DFT results

GAM run on BaCoO2 in P3121, (10-10) surface, 11.5 Å film finished: WF = 2.67 eV
DFT (r2SCAN) run on orthorhombic lanthanum silver zinc germanide (La2AgZn4Ge3) in C222, no. 21, Sn at the Ge position (SnGe) (4-fold site), 1 out of 9 finished: unit cell dimension a = 6.130 Å, lattice constant b = 6.134 Å, unit-cell parameter c = 10.63 Å, average distance from the dopant site to its 4 nearest neighbors = 2.687 Å, per-atom volume change ΔV/V0 = 1.187 %
DFT (PBEsol) run on orthorhombic Ag3PTe4(100) surface in Pmn21, no. 31, film thickness 4.3 Å finished: theoretical minimum direct band gap = 0.372 eV
PET-OMat-S (machine-learned potential) run on tetragonal Mn-Fe-Al compound MnFe2Al in I4/mmm, no. 139, Sn at the Mn position (SnMn), 1 out of 8 finished: substitution energy E_sub = 1.01 eV
TPSSh run on HfV2O6 in C2/m, Sb substituting for V, 1 in 6 finished: theoretical HOMO-LUMO energy gap ΔEHL = 1.159 eV, cell spin magnetic moment = 4 Bohr magnetons, highest spin moment of any atom = 0.971 Bohr magnetons
r2SCAN+rVV10 run on orthorhombic CHf3N5Zr3 in Pmm2, no. 25, neutral N monovacancy (VN) (site 5 of 5), simulation box of 24 atoms finished: near-Fermi-level density of states (DOS, window half-width ≈ 0.4 eV) = 0.279 states/eV per atom
hybrid DFT (HSE06) run on Cd2SSe in Pmmn finished: theoretical band-gap energy = 0.63 eV
r2SCANh run on MgCdZn4Te6 in P3m1 finished: theoretical widest DOS gap near the Fermi level EF = 2.023 eV, theoretical HOMO-LUMO energy gap ΔEHL = 2.023 eV
r2SCAN+D3(BJ) run on rhombohedral Ca-Pd-Ga-Al compound CaPd4Ga2Al(10-10) surface in R-3m, no. 166, film thickness 3.7 Å (remark: doubtful: it includes the strain energy of another functional's geometry) finished: surface energy σ = 1.52 J m-2
DFT (PBEsol) run on RbLi2AcBi2 in P-3m1, (11-20) surface, 7.3 Å film finished: surface energy σ = 0.58 J m-2
DFT (r2SCAN) run on monoclinic Ag-Al compound Ag5Al3 in Cm, no. 8, neutral H interstitial (H_i), 32-site supercell, μ_Ag at the Ag-rich limit finished: E_f = 0.95 eV
HISS run on Mg-Zr-Al compound MgZrAl, slab model of the (10-10) surface, approximately 14 Å thick, indexed in the ordered unit cell, with In on the outermost Al sites finished: theoretical band-gap energy = 0.00 eV
DFT (PBEsol) run on rhombohedral Co-Ni compound Co2Ni3(0001) surface in R-3m, no. 166, film thickness 10.0 Å finished: WF = 5.02 eV
hybrid DFT (HSE06) run on tetragonal Fe-Pt-Ni compound Fe2Pt3Ni(110) surface in P4/mmm, no. 123, film thickness 3.8 Å (remark: doubtful: the run may have ended in a false, metastable or unconverged electronic or spin state) finished: near-Fermi-level density of states (DOS, window half-width ≈ 0.2 eV) = 0.310 states/eV per atom, spin polarization near the Fermi level = -32.13 %, highest spin moment of any atom = 3.676 Bohr magnetons
rev-vdW-DF2 run on monoclinic Au-Ag-In compound Au4Ag3In2(100) surface in C2/m, no. 12, film thickness 8.8 Å (remark: doubtful: it includes the strain energy of another functional's geometry) finished: surface energy σ = 0.98 J m-2
rev-vdW-DF2 run on monoclinic Ga3In3S2Te4 in Cm, no. 8, Zn at the Ga position (ZnGa) (site 2 of 3), 1 out of 9 finished: theoretical widest DOS gap near the Fermi level EF = 0.711 eV, theoretical HOMO-LUMO energy gap ΔEHL = 0.000 eV